Simulation summary

We ran HSE06 ΔSCF on r2SCAN+rVV10 geometries on a surface Hf atom (bonded to 6 O, and to N of the adsorbate; 1.1 Å below the adsorbate-free surface's top heavy atom) beside reacted SiMe3(NHSiMe3) (split into C3H10NSi (on Hf) and C3H9Si (on O)) on pristine (001) facet of m-HfO2 (at a coverage of 0.95/nm²) (remark: its lab check passed, but had no case like this; the surface is metastable, as it has a lower form; other products may be lower; less sure for a transition metal in a compound) and found that its EB(Hf 4f7/2) − EB(substrate Hf 4f7/2) is -0.21 eV.